Simulation summary

r2SCAN+D3(BJ)-ATM gives Au substituting for Hg (site 3 of 5) in CdHg5Te6 [P1] (1 in 10) a substitution energy of 0.73 eV. MS1 gives the N_B defect (3-fold site) in orthorhombic MgCrFe2B4 [Pmmm, #47] (1 out of 16) an average DOS within approximately ±0.4 eV of the Fermi level of 0.414 states/eV per atom, a spin polarization near E_F of 6.48 %, a net spin magnetization integrated over the cell of 18.61 μB and a largest on-site spin moment of 1.806 μB. vdW-DF-C09 predicts that the neutral Cu_Ni defect in trigonal NiCuAl3 [P3m1, #156] (pure-element reservoirs, 30-atom supercell) (remark: doubtful: it includes the strain energy of another functional's geometry) has a formation enthalpy of 1.28 eV. DFT (PBEsol) predicts that the neutral Sb_As defect (site 4 of 5) in monoclinic ordered AlP0.125As0.625Sb0.25 [Pm, #6] (pure-element reservoirs, 48-atom supercell) has a formation enthalpy of 0.74 eV. r2SCAN meta-GGA predicts that trigonal Hf2Zr3CrN6 [P-3m1, #164] has an average DOS within approximately ±0.4 eV of the Fermi level of 0.310 states/eV per atom, a spin polarization near E_F of -8.28 % and a largest on-site spin moment of 2.229 μB. HSE06 hybrid DFT gives the Li_Mo defect (site 1 of 2) in delta-molybdenum mononitride [P63mc, #186] (1 out of 16) (remark: doubtful: a reported test of magnetic order or of stability may not show what is said of it) a substitution energy of -0.35 eV. r2SCAN meta-GGA predicts that the S_Te defect (site 1 of 2) in rhombohedral Y8GeAs3Te4 [R-3m, #166] (1 out of 8) has a substitution energy of -0.79 eV. SG4 gives the neutral Zr_Nb defect in tetragonal Zr2Nb [P4/nmm, #129] (24-atom cell, Nb-rich growth conditions) (remark: doubtful: it includes the strain energy of another functional's geometry) a formation enthalpy of 0.06 eV. r2SCAN meta-GGA gives tetragonal Co2WSi2 [I4/mmm, #139] a unit cell dimension a of 3.512 Å, a unit-cell edge length c of 9.821 Å, a theoretical density of 9.810 g/cc, a mean NN distance of 2.298 Å and a minimum nearest-neighbour distance of 2.188 Å. HISS predicts that orthorhombic Cs2PdSe2 [Pbam, #55] has a conduction-band effective mass of 0.66 mₑ. TASK gives a (11-20) slab of rhombohedral MgPb3SnS5 [R3m, #160] (4.0 Å thick film) an ionisation energy of 4.99 eV. r2SCAN+rVV10 predicts that Te substituting for Cu (site 1 of 2) in famatinite Cu3SbS4 [I-42m] (1 in 12) has an average DOS within approximately ±0.4 eV of the Fermi level of 0.318 states/eV per atom. SG4 gives the neutral V_La defect (next to 2 Al, 6 Ga and 4 La) in triclinic La3Ga3Al [P-1, #2] (pure-element reservoirs, 28-atom supercell) (remark: doubtful: it includes the strain energy of another functional's geometry) a formation enthalpy of 2.94 eV. AM05 gives a neutral H interstitial in V6CrGe [Pm-3] (32-atom cell) an average DOS within approximately ±0.4 eV of the Fermi level of 0.918 states/eV per atom. HSEsol predicts that orthorhombic GeSiC3 [Imm2, #44] (remark: doubtful: the average over energy may be far from the value at the Fermi level itself, and can even change the other way) has an average DOS within approximately ±0.4 eV of the Fermi level of 0.062 states/eV per atom. OFR2 predicts that monoclinic TaMo2Se3S3 [Cm, #8] (remark: doubtful: it includes the strain energy of another functional's geometry) has a mixing energy relative to TaMo2Se6 and TaMo2S6 in the Cm structure of 1.859 meV/atom.